DFT results

According to DFT (r2SCAN), an O atom (bonded to 2 In and 2 Zn; 3.78 Å from the defect) at an O vacancy holding one H (charge -1; as H on metal; the missing O was bonded to 1 In and 2 Zn; nearest metals In at 1.7 Å, Zn at 1.8 Å, Zn at 1.9 Å, Zn at 2.5 Å and Zn at 3.2 Å) in low-density non-crystalline InGaZnO4 (mass density 5.24 g/cm³) (remark: such values missed their lab check; a learned potential made the glass; metals trap two of the electrons, and in HSE06 such forms are almost never as stable as charge +1) has a quadrupole coupling C_Q of ¹⁷O of 0.93 MHz and a field-gradient asymmetry η of 0.72.